DFT results

Zn diffusion along the [1-100] symmetric tilt boundary with a (11-21) boundary plane in hcp Ru; RPBE (remark: the same calculation in r2SCAN missed its lab check); relative stability of substitutional Zn (energy above the lowest-energy Zn state there) 0.00 eV; energy of substitutional Zn paired with an Ru-site vacancy, relative to the lowest-energy Zn state there 1.64 eV
boundary diffusion of Zn in fcc Rh along the Σ11 (113)[1-10] symmetric tilt boundary; DFT-r2SCAN (remark: this method missed its lab check); relative stability of substitutional Zn (energy above the lowest-energy Zn state there) 0.00 eV; energy of substitutional Zn paired with an Rh-site vacancy, relative to the lowest-energy Zn state there 1.41 eV